Computed values

| Crystal | Symmetry | Case | Theory | Remark | Result |
|---|---|---|---|---|---|
| perovskite CaTiO₃ where K substitutes for 1 Ca and Nb substitutes for 1 Ti, per 8 formula units | - | single stress-free SQS cell, P1, axes apc ≤ bpc ≤ cpc | LDA | the same calculation in PBEsol on the r2SCAN+rVV10 structure missed its lab check | optical permittivity along a 6.26; optical permittivity along b 6.19; optical permittivity along c 6.24 |
| α-quartz silica | - | As on the Si site complexed with Ga on the Si site, charge -1, spin 1/2, about C1 symmetry, nucleus: Si with 4 O at 1.60 to 1.63 Å, 2.96 Å from the atom with the most spin | PBEsol on HSE06 geometries | this charge is never the stable one; the isotropic part lacks core polarization | isotropic ²⁹Si hyperfine coupling a 10.6 MHz; axial ²⁹Si hyperfine coupling b (A∥ = a + 2b) -0.60 MHz |
| SiCl₂SiCl₃–Cl bond-breaking step Si₂Cl₆* → SiCl₂SiCl₃* + Cl* on Si-terminated NiSi₂(111) with 5.2 CH₂CHCH₂ nm⁻² preadsorbed | - | lateral cell area: 1.15 nm² | harmonic transition-state theory on r²SCAN+rVV10//rev-vdW-DF2 | the same calculation in rev-vdW-DF2 missed its lab check on clean surfaces' barriers; the surface itself rearranges; the layer has a lower arrangement that the search missed; the search may have missed a lower arrangement of the layer; the barrier may be too low, as DFT didn't follow the whole path; may be too fast, as any rise to the separated fragments isn't counted | log10 of the forward rate constant in s⁻¹ (200 °C) -12.7; log10 of the forward rate constant in s⁻¹ (300 °C) -8.3; log10 of the forward rate constant in s⁻¹ (400 °C) -5.1 |
| surface decomposition of CH₃Cl* to CH₃* + Cl* on the Al termination of Ni₂Al₃(10-11) | - | - | harmonic transition-state theory on r²SCAN+rVV10//rev-vdW-DF2 | the same calculation in rev-vdW-DF2 missed its lab check on barriers | log10 of the forward rate constant in s⁻¹ (200 °C) 11.7; log10 of the forward rate constant in s⁻¹ (300 °C) 12.0; log10 of the forward rate constant in s⁻¹ (400 °C) 12.2; log10 of the backward rate constant in s⁻¹ (300 °C, per site at unit coverages) -12.7; log10 of the reaction probability per collision from the gas (300 °C) 0.0 |
| monoclinic HfO2 | P21/c | F on O's site next to Y on Hf's site, charge -1, spin 1/2, on the O site with 3 Hf at a mean 2.08 Å, about C1 symmetry, nucleus: O with 4 Hf at 2.12 to 2.29 Å, 2.12 Å from the atom with the most spin | HSE06 | - | isotropic ¹⁷O hyperfine coupling a -4.32 MHz; axial ¹⁷O hyperfine coupling b (A∥ = a + 2b) -7.16 MHz; quadrupole coupling eQVzz/h of ¹⁷O 0.37 MHz; field-gradient asymmetry η 0.76; net spin on the atom (in its Voronoi cell) 0.090 electrons; net p spin on the atom (in its PAW sphere) 0.022 electrons |
| titanium dioxide | I4₁/amd | anatase, pulled along [110] with all other stresses relaxed to zero | r²SCAN | - | lowest phonon frequency (over a small supercell's wavevectors without the translations, negative if imaginary, at 5% tensile strain) 1.58 THz |
| reaction AlH₃(N(CH₃)₃)* → AlH₂(N(CH₃)₃)* + H* on Ru(0001) precovered with 11.8 F per nm² | - | lateral cell area: 1.02 nm² | harmonic transition-state theory on RPBE//rev-vdW-DF2 | an adsorbed state may be short-lived; it may split as it lands; the saddle has no imaginary mode on a rigid slab; the saddle is mainly another motion than the bond's breaking; may be too fast, as any rise to the separated fragments isn't counted | log10 of the forward rate constant in s⁻¹ (200 °C) 12.2; log10 of the forward rate constant in s⁻¹ (300 °C) 12.2; log10 of the forward rate constant in s⁻¹ (400 °C) 12.2 |
| product complex of the gas-phase ligand exchange Ru(acac)2(CO)2 + Al(CH3)2Cl → Ru(acac)Cl(CO)2 + Al(acac)(CH3)2 | - | singlet; acac: acetylacetonate | PBE0-D3(BJ)//ωB97X-D3(BJ) | not checked against measurements | enthalpy at 298 K relative to the separated reactants -104.2 kJ/mol |
| α-Al2O3 | R-3c | Ca on Al's site, charge 0, spin 1/2, about C1 symmetry, nucleus: Al with 6 O at 1.84 to 2.00 Å, 1.87 Å from the atom with the most spin | HSE06 | - | net spin on the atom (in its Voronoi cell) -0.002 electrons; net s spin on the atom (in its PAW sphere) -0.001 electrons; net p spin on the atom (in its PAW sphere) -0.002 electrons |
| ZB gallium arsenide | - | Au on the Ga site, net spin moment: 2 μB for charge 0, 1 μB for charge -1 | HSE06 | the spin is unsure | mass-weighted displacement ΔQ between the charge states (0/-1) 2.61 amu^½ Å; largest displacement of an atom between the charge states (0/-1) 0.09 Å |
| bixbyite indium oxide | Ia-3 | N on the O site complexed with a H interstitial, spin magnetic moments of 1 and 0 μB in charge states +3 and +2, respectively, metastable in charge state +2 | DD-r²SCAN | it has rearranged away from the named sites; one charge is never the lowest (negative U); the pair isn't bound at some charges; such values missed their lab check | relaxation energy (charge +3, from the geometry of charge +2) 1.34 eV; Huang Rhys factor (charge +3, from the geometry of charge +2) 44; effective phonon energy (charge +3, along the +3/+2 configuration coordinate) 27 meV; relaxation energy (charge +2, from the geometry of charge +3) 1.55 eV; Huang Rhys factor (charge +2, from the geometry of charge +3) 45; effective phonon energy (charge +2, along the +3/+2 configuration coordinate) 31 meV |
| diamond cubic Si | Fd-3m | Pt on Si's site next to Se on Si's site, charge 0, spin 1, about C3v symmetry, nucleus: Si with 4 Si at 2.36 Å, 3.81 Å from the atom with the most spin, mean of 6 alike | HSE06 | the ground state is unsure; sensitive to the k-mesh; rough, as it's sensitive to the k-mesh; the isotropic part lacks core polarization | isotropic ²⁹Si hyperfine coupling a -20.4 MHz; axial ²⁹Si hyperfine coupling b (A∥ = a + 2b) -1.98 MHz |
| single adatom of In at a step of type A (square microfacet) on Pd(111) | - | - | transition-state theory on RPBE with PBEsol's prefactor | the same calculation in r2SCAN+rVV10 missed its lab check on barriers; the slab's magnetism may be an artefact | rate per path of descending the step by a hop (25 °C) 2.4e+07 s⁻¹; rate per path of descending the step by a hop (100 °C) 2.2e+08 s⁻¹; rate per path of descending the step by a hop (250 °C) 2.7e+09 s⁻¹; rate per path of descending the step by a hop (400 °C) 1.1e+10 s⁻¹ |
| Mo/Si-terminated tetragonal MoSi₂(110) surface with subsurface interstitial B | - | energetically most favourable site 2.15–4.3 Å into the slab, at 1.9 B atoms per square nanometre | rev-vdW-DF2 | - | largest displacement of a host atom 0.31 Å; strain energy of the host lattice 1.73 eV |
| perovskite BaZrO₃:Ga,F (1 Ga_Zr + 1 F_O per 8 f.u.) | - | space group P4, fully optimized lattice, most stable atomic arrangement found | r²SCAN+rVV10 | not checked against measurements | largest displacement of O from its ideal site 0.11 Å; largest displacement of F from its ideal site 0.00 Å |
| cubic Y2O3 | Ia-3 | N on O's site next to N on O's site, charge -1, spin 1/2, about C2 symmetry, nucleus: N with 4 Y at 2.25 to 2.35 Å, part of the defect and with the most spin, mean of 2 alike | HSE06 | this charge is never the stable one | net p spin on the atom (in its PAW sphere) 0.315 electrons |
| pristine Ta(110) | - | C atom (in C5O5W; bonded to O and W; one of 2 alike) of reacted W(CO)6 (split into C5O5W (on Ta) and CO (on Ta)), coverage = 0.81/nm2 | RPBE ΔSCF on r²SCAN+rVV10 geometries | its lab check passed, but had no case like this; other products may be lower | core-level C 1s binding energy (from the Fermi level, calibrated to one measured line) 285.54 eV |
| aqueous-phase reaction between HF and SiF₃(SiH₂OH) forming SiF₄ and SiH₃(OH) | - | in pure water, 1 M undissociated molecules, continuum solvation only | PBE0-D3(BJ)/SMD//B3LYP-D4 | checked against only a few measurements; the continuum hydrates HF too weakly | Gibbs energy of reaction at 25 °C -123.0 kJ/mol |
| Ru on the Mo site at the coincidence interface between tetragonal MoSi₂(110) and Ti-terminated TiN(111) | - | one impurity atom per 0.71 nm², near-coincidence match of 4:9 surface cells, in-plane rotation 0.1°, misfit accommodated by straining TiN 0.9% and 0.6% | GGA-PBEsol | the same calculation in r2SCAN missed its lab check; an idealized interface, with no sites tried inside the TiN; the conductor would break within itself first | Rice-Wang change in the work of separation per solute atom (negative if embrittling) (solute on the MoSi2 fracture surface) -0.77 eV |
| interstitial H near the a-ZrO₂/a-Al₂O₃ interface | - | 4.7 Å from interface 2 in a-Al₂O₃, bonded to 1 O for q = +1 and to 2 Al for q = -1, EF at the VBM of a-ZrO₂, relative to H₂ molecules | HISS | one site in one model; its depth differs with its charge; not checked against measurements | formation energy (charge +1) -3.65 eV |
| a-Si₃N₄ with F and NH in a rearranged structure, after HF adsorption at 6.9 per nm² | - | reaction HF(g) → HF(surface, split or whole), A = 1.16 nm² per surface cell | RPBE//r²SCAN+rVV10 | not checked against measurements; a rebuilt layer, which a real surface needn't reach; its edge-sharing tetrahedra may be unusually reactive; one patch of a glass that a learned potential made | mean reaction energy (from zero up to this coverage) -1.46 eV; mean reaction energy (from 5.2 per nm² up to this coverage) -1.35 eV |
| HZO | Pc | F on the O site complexed with La on the Zr site, polar orthorhombic phase, Hf and Zr in alternate (001) planes, charge +1, spin 1/2, on the O site with 2 Hf and 1 Zr at a mean 2.11 Å, about C1 symmetry, nucleus: Zr with 7 O at 2.02 to 2.29 Å, 2.12 Å from the atom with the most spin | DD-PBE0 on HSE06 geometries | a lower, rearranged state exists | quadrupole coupling eQVzz/h of ⁹¹Zr 41.4 MHz; net spin on the atom (in its Voronoi cell) -0.013 electrons |
| amorphous Ga-Zn oxide (Ga:Zn = 1:2) | - | Zn atom (bonded to 5 O; 3.80 Å from the defect) at interstitial H (charge -1; as a hydroxyl; nearest metals Zn at 2.4 Å, Zn at 2.4 Å, Zn at 2.4 Å, Zn at 2.7 Å and Ga at 2.9 Å) | r²SCAN | not checked against measurements; a learned potential made the glass; it may ionize in a larger cell; metals trap two of the electrons, and in HSE06 such forms are almost never as stable as charge +1; includes a lasting rearrangement of the glass; without the cell's charged background, about 0.2 eV higher per unit of positive charge; with the core hole its sign may differ | initial-state Zn 1s binding-energy shift (relative to its element's mean in the defect-free film) -0.27 eV; initial-state Zn 1s binding-energy shift (relative to the same atom without the defect) -0.15 eV |
| sphalerite (zinc sulfide) | - | Al on the Zn site complexed with Na on the Zn site, charge 0, atom: S with 1 Al at 2.22 Å, 2 Zn at 2.34 Å and 1 Na at 2.58 Å, 2.2 Å from the defect | r²SCAN ΔSCF | such values missed their lab check, which had only other elements | core-level S 2p binding-energy shift (relative to the perfect crystal) -0.07 eV; initial-state part of the S 2p shift (relative to the perfect crystal) -0.29 eV; final-state (screening) part of the S 2p shift (relative to the perfect crystal) 0.22 eV |